compound & system & functional & remark & result \\
\hline
hole-induced peroxide defect (self-trapped holes, net charge +2) in amorphous In-Ga-Zn oxide of atomic ratio In:Ga:Zn = 2:1:2 & on atoms within a few Å of an O site at the top of the valence band, originally bonded to Ga at 1.90 Å, Zn at 1.94 Å, Zn at 2.04 Å, In at 2.11 Å, Fermi level at the conduction band minimum, against the perfect film & HISS & a learned potential made the glass; not checked against measurements, and a related check on crystals missed; one site in one model; includes a lasting rearrangement of the glass & formation energy (charge +2) 4.23 eV \\
CH3C(O)2CHC(CH3)O(ads) on Co(0001) & - & rev-vdW-DF2 & this method missed its lab check & formation energy (against CH4(g), H2O(g) and H2(g)) 4.53 eV \\
AlBrCl3* on Al-terminated Al3Ta(110) & - & optB88-vdW//rev-vdW-DF2 & the same calculation in rev-vdW-DF2 missed its lab check & formation energy (against Al(s), HBr(g), HCl(g) and H2(g)) -7.11 eV \\
adsorbed cyclo[C(C(C)(CH3))CHCHC(CH2)CHCH] on the Ru(10-11) surface & - & r²SCAN+rVV10//rev-vdW-DF2 & the same calculation in rev-vdW-DF2 missed its lab check & formation energy (against CH4(g) and H2(g)) 7.65 eV \\
interstitial oxygen in amorphous gallium zinc oxide (Ga:Zn = 1:1) & at a site where it rests at charge 0 as a peroxide ion, with O bonded to Zn at 2.02 Å, Ga at 2.04 Å, Zn at 2.25 Å, and O bonded to Zn at 1.99 Å, Zn at 2.02 Å, Fermi level at the conduction band minimum, against ½O2 & HISS & a learned potential made the glass; not checked against measurements, and a related check on crystals missed; a single hole may be bound too weakly; one site in one model & formation energy (charge -1) -0.37 eV \\
Cl_O in amorphous In-Ga-Zn-O (In:Ga:Zn = 3:2:1) & nearest neighbors of the original O atom: Ga (1.89 Å), Zn (1.94 Å), In (2.18 Å), In (2.49 Å), EF = EC, vs. ½Cl2 and ½O2 & DD-PBE0 & a learned potential made the glass; not checked against measurements; one site in one model & formation energy (charge +1) 2.32 eV; formation energy (charge -1) 4.20 eV \\
WO(OH) adsorbed on Si-terminated tetragonal WSi2(112) & - & rev-vdW-DF2 & this method missed its lab check; some starts fell apart, so it may be short-lived & formation energy (against W(s), H2O(g) and H2(g)) -1.55 eV \\
Ru(C2H4)Cl3 adsorbed on Al-terminated RuAl(100) & - & RPBE//rev-vdW-DF2 & the same calculation in rev-vdW-DF2 missed its lab check; the program warned about an electronic state & formation energy (against Ru(s), CH4(g), HCl(g) and H2(g)) -1.27 eV \\
Cl_O in amorphous In-Ga-Zn-O (In:Ga:Zn = 1:3:2) & O site with d(O–Ga) = 1.85 Å, d(O–In) = 2.06, 2.12 Å and d(O–Zn) = 2.47 Å in the defect-free cell, εF at CBM, μ = ½E(Cl2) and ½E(O2) & r2SCAN & a learned potential made the glass; not checked against measurements; one site in one model & formation energy (charge +1) 2.32 eV \\
atomic Si adsorbed on Si-terminated tetragonal MoSi2(112) precovered with 7.3 Si per nm² & A = 1.24 nm² & rev-vdW-DF2 & this method missed its lab check on clean surfaces; the surface itself rearranges; the layer rearranges into a lower form than its reference; the search may have missed a lower arrangement of the layer & formation energy (against SiH4(g) and H2(g)) 0.30 eV; change in adsorption energy from the clean surface (positive if weaker) 0.48 eV \\
N_O in low-density a-InGaZnO4 (5.53 g/cm³) & O site originally coordinated by Ga (1.88 Å) and three Zn (1.96, 2.03, 2.12 Å), EF at the CBM, referenced to ½N2 and ½O2 & DD-PBE0 & a learned potential made the glass; not checked against measurements, and a related check on crystals missed; one site in one model & formation energy (charge -1) 3.07 eV \\
Ir(cyclo[CCHCHCHCH])(C2H4)2 adsorbed on Si-terminated IrSi(011) (axes b < a < c) & - & rev-vdW-DF2 & this method missed its lab check & formation energy (against Ir(s), CH4(g) and H2(g)) 8.56 eV \\